First-principles data

* pair of neutral O and As atoms in vacuum, lowest electronic state found, head-on collision, vs. center-of-mass energy: scalar-relativistic LDA (remark: not checked against measurements) r_min(E = 1 eV) 1.239 Å, r_min(E = 3 eV) 1.208 Å, r_min(E = 10 eV) 1.130 Å, r_min(E = 30 eV) 1.004 Å, r_min(E = 100 eV) 0.812 Å, r_min(E = 300 eV) 0.600 Å
* an isolated pair of neutral Rh and Re atoms, lowest electronic state found, head-on collision, by centre-of-mass energy: scalar-relativistic CCSD(T) (remark: not checked against measurements; lacks spin-orbit coupling, which matters here; less sure, as one determinant describes the pair poorly) r_min(E = 1 eV) 1.801 Å
* pair of neutral He and Hf atoms in vacuum, lowest electronic state found, head-on collision, vs. center-of-mass energy: scalar-relativistic PBE0 (remark: not checked against measurements; lacks spin-orbit coupling, which matters here) r_min(E = 1 eV) 1.716 Å, r_min(E = 3 eV) 1.444 Å, r_min(E = 10 eV) 1.176 Å, r_min(E = 30 eV) 0.925 Å, r_min(E = 100 eV) 0.662 Å
* pair of neutral Na and K atoms in vacuum, lowest electronic state found, head-on collision, vs. center-of-mass energy: scalar-relativistic ωB97M-V (remark: not checked against measurements) r_min(E = 1 eV) 2.135 Å, r_min(E = 3 eV) 1.832 Å, r_min(E = 10 eV) 1.498 Å, r_min(E = 30 eV) 1.204 Å, r_min(E = 100 eV) 0.855 Å, r_min(E = 300 eV) 0.609 Å
* pair of neutral Rh and Au atoms in vacuum, lowest electronic state found, head-on collision, vs. center-of-mass energy: scalar-relativistic r²SCAN (remark: not checked against measurements) r_min(E = 1000 eV) 0.741 Å, r_min(E = 3000 eV) 0.545 Å
* an isolated pair of neutral B and O atoms, lowest electronic state found, head-on collision, by centre-of-mass energy: scalar-relativistic ωB97M-V (remark: not checked against measurements) r_min(E = 1000 eV) 0.1995 Å, r_min(E = 3000 eV) 0.1054 Å
* pair of neutral Co and Nb atoms in vacuum, lowest electronic state found, head-on collision, vs. center-of-mass energy: scalar-relativistic ωB97M-V (remark: not checked against measurements) r_min(E = 1000 eV) 0.597 Å, r_min(E = 3000 eV) 0.4172 Å
* pair of neutral F and Cs atoms in vacuum, lowest electronic state found, head-on collision, vs. center-of-mass energy: scalar-relativistic LDA (remark: not checked against measurements) r_min(E = 1 eV) 1.540 Å, r_min(E = 3 eV) 1.483 Å, r_min(E = 10 eV) 1.349 Å, r_min(E = 30 eV) 1.168 Å, r_min(E = 100 eV) 0.944 Å, r_min(E = 300 eV) 0.724 Å
* pair of neutral He and Hg atoms in vacuum, lowest electronic state found, head-on collision, vs. center-of-mass energy: scalar-relativistic r²SCAN (remark: not checked against measurements) r_min(E = 1000 eV) 0.3083 Å, r_min(E = 3000 eV) 0.1874 Å
* pair of neutral Cr and Au atoms in vacuum, lowest electronic state found, head-on collision, vs. center-of-mass energy: scalar-relativistic r²SCAN (remark: not checked against measurements) r_min(E = 1 eV) 1.870 Å, r_min(E = 3 eV) 1.775 Å, r_min(E = 10 eV) 1.592 Å, r_min(E = 30 eV) 1.370 Å, r_min(E = 100 eV) 1.097 Å, r_min(E = 300 eV) 0.867 Å
* pair of neutral W and Re atoms in vacuum, lowest electronic state found, head-on collision, vs. center-of-mass energy: scalar-relativistic ωB97M-V (remark: not checked against measurements) r_min(E = 300 eV) 0.980 Å, r_min(E = 1000 eV) 0.758 Å, r_min(E = 3000 eV) 0.578 Å
* pair of neutral C and Rh atoms in vacuum, lowest electronic state found, head-on collision, vs. center-of-mass energy: scalar-relativistic CCSD(T) (remark: not checked against measurements) r_min(E = 1 eV) 1.226 Å, r_min(E = 3 eV) 1.191 Å, r_min(E = 10 eV) 1.106 Å, r_min(E = 30 eV) 0.974 Å, r_min(E = 100 eV) 0.792 Å, r_min(E = 300 eV) 0.610 Å
* an isolated pair of neutral In and Sb atoms, lowest electronic state found, head-on collision, by centre-of-mass energy: scalar-relativistic MP2 (remark: not checked against measurements; less sure, as one determinant describes the pair poorly) r_min(E = 300 eV) 0.992 Å
* pair of neutral P and Ni atoms in vacuum, lowest electronic state found, head-on collision, vs. center-of-mass energy: scalar-relativistic LDA (remark: not checked against measurements) r_min(E = 1 eV) 1.461 Å, r_min(E = 3 eV) 1.406 Å, r_min(E = 10 eV) 1.279 Å, r_min(E = 30 eV) 1.093 Å, r_min(E = 100 eV) 0.870 Å, r_min(E = 300 eV) 0.679 Å
* pair of neutral Tc and Bi atoms in vacuum, lowest electronic state found, head-on collision, vs. center-of-mass energy: scalar-relativistic LDA (remark: not checked against measurements) r_min(E = 300 eV) 1.001 Å, r_min(E = 1000 eV) 0.750 Å, r_min(E = 3000 eV) 0.549 Å
* pair of neutral V and Cr atoms in vacuum, lowest electronic state found, head-on collision, vs. center-of-mass energy: scalar-relativistic LDA (remark: not checked against measurements) r_min(E = 1 eV) 1.305 Å, r_min(E = 3 eV) 1.268 Å, r_min(E = 10 eV) 1.185 Å, r_min(E = 30 eV) 1.056 Å, r_min(E = 100 eV) 0.864 Å, r_min(E = 300 eV) 0.685 Å
* an isolated pair of neutral Cl and Br atoms, lowest electronic state found, head-on collision, by centre-of-mass energy: scalar-relativistic r²SCAN (remark: not checked against measurements) r_min(E = 1000 eV) 0.526 Å, r_min(E = 3000 eV) 0.3503 Å
* pair of neutral Sn and Sb atoms in vacuum, lowest electronic state found, head-on collision, vs. center-of-mass energy: scalar-relativistic CCSD(T) (remark: not checked against measurements) r_min(E = 1 eV) 2.045 Å, r_min(E = 3 eV) 1.948 Å, r_min(E = 10 eV) 1.761 Å, r_min(E = 30 eV) 1.525 Å, r_min(E = 100 eV) 1.243 Å, r_min(E = 300 eV) 0.998 Å
* pair of neutral Si and K atoms in vacuum, lowest electronic state found, head-on collision, vs. center-of-mass energy: scalar-relativistic LDA (remark: not checked against measurements) r_min(E = 1000 eV) 0.4294 Å, r_min(E = 3000 eV) 0.2669 Å
* pair of neutral In and La atoms in vacuum, lowest electronic state found, head-on collision, vs. center-of-mass energy: scalar-relativistic r²SCAN (remark: not checked against measurements; r2SCAN's free La atom has a configuration that isn't the lowest in CCSD(T)) r_min(E = 1 eV) 2.292 Å, r_min(E = 3 eV) 2.131 Å, r_min(E = 10 eV) 1.877 Å, r_min(E = 30 eV) 1.597 Å, r_min(E = 100 eV) 1.265 Å
* pair of neutral H and Sc atoms in vacuum, lowest electronic state found, head-on collision, vs. center-of-mass energy: scalar-relativistic Hartree-Fock (remark: not checked against measurements) r_min(E = 1000 eV) 0.138 Å, r_min(E = 3000 eV) 0.0658 Å
* an isolated pair of neutral Ar and Zr atoms, lowest electronic state found, head-on collision, by centre-of-mass energy: scalar-relativistic Hartree-Fock (remark: not checked against measurements) r_min(E = 1 eV) 2.428 Å, r_min(E = 3 eV) 2.103 Å, r_min(E = 10 eV) 1.751 Å, r_min(E = 30 eV) 1.425 Å, r_min(E = 100 eV) 1.083 Å, r_min(E = 300 eV) 0.813 Å
* pair of neutral Mg and Si atoms in vacuum, lowest electronic state found, head-on collision, vs. center-of-mass energy: scalar-relativistic LDA (remark: not checked against measurements) r_min(E = 1 eV) 1.863 Å, r_min(E = 3 eV) 1.722 Å, r_min(E = 10 eV) 1.453 Å, r_min(E = 30 eV) 1.112 Å, r_min(E = 100 eV) 0.804 Å, r_min(E = 300 eV) 0.590 Å
* pair of neutral Co and In atoms in vacuum, lowest electronic state found, head-on collision, vs. center-of-mass energy: scalar-relativistic r²SCAN (remark: not checked against measurements) r_min(E = 300 eV) 0.845 Å, r_min(E = 1000 eV) 0.613 Å, r_min(E = 3000 eV) 0.4407 Å